First-principles data

| crystal | space group | case | method | remark | result |
|---|---|---|---|---|---|
| Ca3MgHf3ZrO12 | P1 | (100) surface | r²SCAN | - | surface formation energy 1.42 J/m2 |
| vertical HfSeS/PtTeSe heterostructure of monolayers | - | - | r2SCAN+rVV10 with HSE06 band edges | - | conduction band offset (HfSeS relative to PtTeSe) -0.192 eV |
| orthorhombic B6 Re2 Ti5 | Cmmm, No. 65 | - | r²SCAN | - | average volume per atom 10.6 Å3/atom |
| Al$_{0.6875}$Ga$_{0.3125}$N/In$_{0.125}$Ga$_{0.875}$N heterojunction (substrate: GaN(0001)) | - | - | HSE06 + SOC | - | conduction band offset (In$_{0.125}$Ga$_{0.875}$N relative to Al$_{0.6875}$Ga$_{0.3125}$N) -1.17 eV; calculated band gap of Al$_{0.6875}$Ga$_{0.3125}$N 4.45 eV; calculated band gap of In$_{0.125}$Ga$_{0.875}$N 2.75 eV |
| R-3m PdCoO2(0001) on Fd-3m LaRu2(110), fit 3 | - | - | r2SCAN+rVV10 | - | work of separation 4.51 J/m2; shortest distance across the interface 1.96 Å; contact potential difference 4.24 eV |
| I4$_1$/amd TbPO$_4$(100) with a Fm$\bar{3}$m SrF$_2$(111) overlayer | - | - | r2SCAN+rVV10 with HSE06 band edges | 4f levels left out | valence band offset (SrF$_2$ relative to TbPO$_4$) -0.763 eV; conduction band offset (SrF$_2$ relative to TbPO$_4$) 0.399 eV |
| F-43m GaSb(110) on Fm-3m PbS(110), fit 3 | - | - | r2SCAN+rVV10 with HSE06 band edges | - | valence band offset (GaSb relative to PbS) 0.726 eV; conduction band offset (GaSb relative to PbS) 0.897 eV |
| V2SiO4 | Imma | - | r²SCAN | - | average volume per atom 10.1 Å3/atom |
| TaNiB | P-3m1 | (0001) surface | r²SCAN | - | surface formation energy 1.49 J/m2 |
| R-3 CaSnO3(0001) on P42/mnm TiO2(101) | - | - | r2SCAN+rVV10 with HSE06 band edges | - | valence band offset (CaSnO$_3$ relative to TiO$_2$) 1.72 eV; conduction band offset (CaSnO$_3$ relative to TiO$_2$) 3.15 eV |
| tetragonal Ga2 Ge1 P4 Zn1(101) slab | P$\bar{4}$2m, No. 111 | - | r²SCAN | - | surface formation energy 1.06 J/m2 |
| Fm$\bar{3}$m Cu(110)/R3c BaB$_2$O$_4$(11$\bar{2}$0) interface | - | - | r2SCAN+rVV10 | - | shortest distance across the interface 1.97 Å; interface dipole 2.35 eV |
| Fm-3m LiCl(100) on Cmcm CaPtO3(110) | - | - | r2SCAN+rVV10 with HSE06 band edges | - | valence band offset (LiCl relative to CaPtO$_3$) -0.932 eV; conduction band offset (LiCl relative to CaPtO$_3$) 3.85 eV |
| Fm-3m CaF2(110) on P21/m In6S7(101) | - | - | r2SCAN+rVV10 with HSE06 band edges | - | valence band offset (CaF$_2$ relative to In$_6$S$_7$) -4.97 eV; conduction band offset (CaF$_2$ relative to In$_6$S$_7$) 3.82 eV |
| Fm-3m NaBr(100) on Fm-3m CrN(100) | - | - | r2SCAN+rVV10 | - | work of separation 0.417 J/m2; shortest distance across the interface 3.04 Å; interface dipole -0.799 eV |
| Pm$\bar{3}$m NdCd(110)/P6$_3$/mmc BN(0001) interface | - | - | r2SCAN+rVV10 | - | shortest distance across the interface 2.91 Å; interface dipole 1.52 eV |
| Fd$\bar{3}$m Ge(111) with a P$\bar{3}$m1 Pd$_3$P$_2$S$_8$(0001) overlayer | - | - | r2SCAN+rVV10 with HSE06 band edges | - | valence band offset (Pd$_3$P$_2$S$_8$ relative to Ge) -1.97 eV; conduction band offset (Pd$_3$P$_2$S$_8$ relative to Ge) -0.119 eV |
| P-6m2 WN(10-12) on F-43m BeTe(100) | - | - | r2SCAN+rVV10 | - | shortest distance across the interface 2.43 Å; interface dipole 0.0245 eV |
| Pbam Ca$_2$SnO$_4$(010) with a P6$_3$mc ZnO(0001)A overlayer | - | - | r2SCAN+rVV10 with HSE06 band edges | - | valence band offset (ZnO relative to Ca$_2$SnO$_4$) 0.262 eV; conduction band offset (ZnO relative to Ca$_2$SnO$_4$) -1.69 eV |
| InAs$_{0.9375}$Sb$_{0.0625}$/AlAs$_{0.5}$Sb$_{0.5}$ heterojunction (substrate: GaSb(001)) | - | - | HSE06 + SOC | - | conduction band offset (AlAs$_{0.5}$Sb$_{0.5}$ relative to InAs$_{0.9375}$Sb$_{0.0625}$) 1.06 eV; valence band offset (InAs$_{0.9375}$Sb$_{0.0625}$ relative to AlAs$_{0.5}$Sb$_{0.5}$) 0.0472 eV; calculated band gap of InAs$_{0.9375}$Sb$_{0.0625}$ 0.208 eV; calculated band gap of AlAs$_{0.5}$Sb$_{0.5}$ 1.32 eV |
| Pn$\bar{3}$m Cu$_2$O(111)/Pmc2$_1$ AlGaN$_2$(010) [wurtzite (10-10)] interface | - | - | r2SCAN+rVV10 | - | work of separation 2.25 J/m2; shortest distance across the interface 1.89 Å; interface dipole 0.125 eV |
| P63mc AlN(0001)A on 4H SiC(0001)B, fit 4 | - | - | r2SCAN+rVV10 with HSE06 band edges | - | valence band offset (AlN relative to SiC) -1.02 eV; conduction band offset (AlN relative to SiC) 1.48 eV |
| Pnnm Pd2B(101) on Cm ScAl3N4(010) [wurtzite (11-20)] | - | - | r2SCAN+rVV10 | this method failed a lab check: work of separation | work of separation 1.85 J/m2 |
| Fm$\bar{3}$m NaF(100) contacted by P6$_3$/mmc Ru(0001) | - | - | r2SCAN+rVV10 with HSE06 band edges | this method failed a lab check: a barrier's change between two metals on one substrate | Schottky barrier height for electrons 4.01 eV; Schottky barrier height for holes 4.82 eV |
| Im$\bar{3}$m Na(100)/Fm$\bar{3}$m SrO(100) interface | - | - | r2SCAN+rVV10 | this method failed a lab check: work of separation | work of separation 0.379 J/m2 |
| C2/c BiVO$_4$(010)/Pca2$_1$ HfO$_2$(100) interface | - | - | r2SCAN+rVV10 | - | work of separation 2.35 J/m2; shortest distance across the interface 2.23 Å; interface dipole -0.199 eV |
| Fm-3m CaF2(110) on Pnma GdScO3(100) | - | - | r2SCAN+rVV10 with HSE06 band edges | 4f levels left out | valence band offset (CaF$_2$ relative to GdScO$_3$) -3.24 eV; conduction band offset (CaF$_2$ relative to GdScO$_3$) -0.0285 eV |
| tetragonal Er1 Ir2 La1(102) slab | P4/mmm, No. 123 | - | GGA-PBEsol | - | workfunction 3.51 eV |
| Fm-3m Ir(110) on Pm-3m TaIr3(110), fit 2 | - | - | r2SCAN+rVV10 | - | work of separation 7.56 J/m2; shortest distance across the interface 2.74 Å; contact potential difference 0.944 eV |
| two-layer HfGeTe | - | - | r2SCAN+rVV10 | this method failed a lab check: work of separation | work of separation 0.429 J/m2 |
| Fm$\bar{3}$m RbH(110)/R$\bar{3}$m Bi$_2$Te$_2$Se(0001) interface | - | - | r2SCAN+rVV10 | - | work of separation 0.201 J/m2; shortest distance across the interface 3.41 Å; interface dipole -0.949 eV |
| vertical PtTeS/MoSSe heterostructure of monolayers | - | - | HSE06 with r2SCAN's spin-orbit shift | - | calculated band gap of MoSSe 1.94 eV; calculated band gap of PtTeS 1.23 eV |